First-principles data

DFT (r2SCAN) run on SrAgGaGe2 (No. 119) finished: heat of formation = -0.35 eV/atom
optB88-vdW run on KAgAu2Se2 (C2/m) finished: heat of formation = -0.41 eV/atom